Calculated properties

tetragonal Ba3 Hf1 O9 Sn2 (P4/mmm) by rSCAN -> mean electron effective mass 0.28 m_e
monoclinic Mo1 S1 Se4 Te3 W3 (Pm), +2.25% [100]/[010] shear strain by PBE+D3(BJ) (remark: doubtful) -> mean electron effective mass 0.46 m_e
trigonal Mo4 S1 Se5 Te2 (P3m1), +1.6% biaxial strain parallel to (0001) by WC (remark: doubtful: the gap is so narrow that the bands may be inverted) -> mean electron effective mass 0.71 m_e
GeSiO4 (I41/amd), on the lattice of HfSiO4 by r2SCAN -> mean electron effective mass 0.18 m_e
monoclinic Au1 Cl4 In1 (C2/m), at a pressure of 0.5 GPa by LDA (VWN) -> mean electron effective mass 0.39 m_e
Mg5Cd3S8 (Cmm2) by PBEsol -> mean electron effective mass 0.22 m_e
alpha-B (R-3m), +1.2% shear strain between [1-100] and [0001] by WC (remark: doubtful) -> mean electron effective mass 0.73 m_e; vs experimental value: unstrained B (β-rhombohedral, R-3m): electron mass 4.5 m_e
SnSiO4 (P2), +1.5% uniaxial strain along [100] by PBE+D3(BJ) -> mean electron effective mass 0.47 m_e
monoclinic Cr1 Cu1 O2 (C2/m) by r2SCAN -> mean electron effective mass 0.85 m_e
rhombohedral Ga2 In1 P3 (R3), at a pressure of 1.5 GPa by revPBE -> mean electron effective mass 0.10 m_e
smithsonite (ZnCO3) (R-3c) by PBEsol -> mean electron effective mass 0.67 m_e
Pb2ZrSnO6 (P4/mmm) by PBE -> mean electron effective mass 0.28 m_e
trigonal Cs1 Mo2 O8 Sc1 (P-3m1), uniaxial strain ∥ [1-100]: -1% by r2SCAN -> mean electron effective mass 1.16 m_e
TiSiC2 (R3m), +1.6% uniaxial strain along [0001] by PBE -> mean electron effective mass 0.81 m_e
rhombohedral Al1 O6 Sc3 (R3), uniaxial strain ∥ [0001]: -1.5% by AM05 (remark: doubtful) -> mean electron effective mass 2.59 m_e
tetragonal O6 Pb2 Ti1 Zr1 (P4/mmm), at a pressure of 12 GPa by LDA (remark: doubtful) -> mean electron effective mass 0.66 m_e
rhombohedral Al1 In4 P5 (R3m) by PBE -> mean electron effective mass 0.07 m_e
tetragonal Ga1 Nb1 O6 Pb2 (P4/mmm) by PBE (remark: doubtful) -> mean electron effective mass 0.40 m_e
cubic RbPbBr3 by r2SCAN -> mean electron effective mass 0.22 m_e
orthorhombic Ca1 O6 Sr1 Zr2 (Pmm2) by PBE -> mean electron effective mass 0.67 m_e
trigonal Se3 Te1 W2 (P-3m1) by PBE+D3(BJ) -> mean electron effective mass 0.49 m_e
tetragonal BiOBr by LDA -> mean electron effective mass 0.38 m_e
cubic perovskite YAlO3 by PBEsol -> mean electron effective mass 0.45 m_e
monoclinic Bi1 S3 Sb1 (C2), +1.2% biaxial strain parallel to (100) by r2SCAN -> mean electron effective mass 0.54 m_e
orthorhombic Ag2SO4 (Fddd), -2% biaxial strain parallel to (100) by mBJ -> mean electron effective mass 0.56 m_e
LiLu4InS8 (F-43m) by optB88-vdW -> mean electron effective mass 0.22 m_e
tetragonal O1 Sr1 (P4/nmm) by rev-vdW-DF2 -> mean electron effective mass 0.35 m_e; vs experimental value: O1 Sr1 (Fm-3m): electron mass 0.77 m_e (polaron, Hall mobility)
rock-salt SrTe (Fm-3m), +0.8% biaxial strain in the (001) plane by PBEsol (remark: doubtful) -> mean electron effective mass 0.34 m_e
monoclinic Al2 As6 Ga3 In1 (Cm) by PBEsol -> mean electron effective mass 0.05 m_e
rhombohedral In2 N5 Sc2 Y1 (R3m) by revPBE -> mean electron effective mass 0.55 m_e
trigonal Cd1 Mg3 S3 Te1 (P3m1), +2% biaxial strain parallel to (0001) by r2SCAN -> mean electron effective mass 0.25 m_e
trigonal As5 Cs3 O9 (P31m) by PBEsol -> mean electron effective mass 0.59 m_e